First-principles data

r²SCAN run on 8H-SiC (space group P63mc), (11-20) surface finished: E_surf = 3.12 J/m^2 [measured: SiC (hexagonal, P63mc): mean surface energy = 3 J/m²]
r²SCAN run on L10 NiPt (space group P4/mmm), (201) surface finished: E_surf = 2.01 J/m^2
r²SCAN run on tetragonal AgHg2AlTe4 (001) surface (space group I-42m, #121) finished: E_surf = 0.13 J/m^2
r²SCAN run on orthorhombic CaAgSb (013) surface (space group Pnma, #62) finished: E_surf = 0.70 J/m^2
r²SCAN+rVV10 run on tetragonal HgGa2GeAs4 (100) surface (space group I-42m, #121) finished: E_surf = 0.81 J/m^2
r²SCAN+rVV10 run on InAs (space group P42/mnm), (110) surface (remark: perhaps lowered by a distortion) finished: E_surf = 0.60 J/m^2 [measured: InAs (F-43m): surface energy = 0.43 J/m² (single crystal, (110) face, indentation)]
r²SCAN run on monoclinic Hf2V2C3 (101) surface (space group C2/m, #12) finished: E_surf = 2.38 J/m^2
r²SCAN run on 6H-perovskite Ba3InRu2O9 (10-11) surface (remark: may be polar) finished: E_surf = 0.98 J/m^2
r²SCAN run on tetragonal MnFe2Co4Ge (100) surface (space group I4/mmm, #139) finished: E_surf = 2.40 J/m^2
r²SCAN run on Sc5GeTe4 (space group I4/m), (110) surface finished: E_surf = 0.54 J/m^2
r²SCAN run on trigonal V2Mn3Al (02-21) surface (space group P-3m1, #164) finished: E_surf = 2.19 J/m^2
r²SCAN run on tetragonal NaAg8Al4 (110) surface (space group I4/mmm, #139) finished: E_surf = 1.01 J/m^2
r²SCAN run on cubic Tm3GaN (310) surface (space group Pm-3m, #221) finished: E_surf = 1.49 J/m^2
r²SCAN run on orthorhombic NiMnO2(OH) (space group Cmc21, #36), (130) facet finished: E_surf = 1.45 J/m^2
r²SCAN run on A15 Ta3Sb (111) surface finished: E_surf = 2.16 J/m^2
r²SCAN+rVV10 run on perovskite GdTiO3 (101) surface finished: E_surf = 1.73 J/m^2
r²SCAN run on orthorhombic ScCrC2 (010) surface (space group Pmmn, #59) finished: E_surf = 2.58 J/m^2
r²SCAN+rVV10 run on tetragonal TiTa6Mo5 (001) surface (space group P4/mmm, #123) finished: E_surf = 2.96 J/m^2
r²SCAN+U run on orthorhombic BaTm2NiO5 (013) surface (space group Immm, #71) finished: E_surf = 1.16 J/m^2
r²SCAN run on orthorhombic AlTa3O9 (102) surface (space group Pmc21, #26) (remark: perhaps lowered by a distortion) finished: E_surf = 0.90 J/m^2
r²SCAN run on MgNi3P2 (space group C2/m), (201) surface, no spin finished: E_surf = 1.34 J/m^2
r²SCAN run on TiTa6W5 (space group Immm), (001) surface finished: E_surf = 2.89 J/m^2
r²SCAN run on Y5Pt3 (space group P63/mcm), (10-10) surface finished: E_surf = 1.18 J/m^2
r²SCAN run on Y12Ni6Cd (space group Im-3), (110) surface finished: E_surf = 1.12 J/m^2